formula; case; functional; result
an isolated pair of neutral Mg and Br atoms; lowest electronic state found, spin-unrestricted; scalar-relativistic r2SCAN; "expectation value of S² at a separation of 0.2 Å 3.75; expectation value of S² at a separation of 0.25 Å 3.75; expectation value of S² at a separation of 0.3 Å 0.75; expectation value of S² at a separation of 0.35 Å 0.75; expectation value of S² at a separation of 0.4 Å 0.75; expectation value of S² at a separation of 0.45 Å 0.75"
an isolated pair of neutral K and Ru atoms; lowest electronic state found, spin-unrestricted; scalar-relativistic r2SCAN; "expectation value of S² at a separation of 1.2 Å 0.75; expectation value of S² at a separation of 1.3 Å 0.76; expectation value of S² at a separation of 1.4 Å 0.75; expectation value of S² at a separation of 1.5 Å 0.75; expectation value of S² at a separation of 1.6 Å 0.76; expectation value of S² at a separation of 1.8 Å 0.77"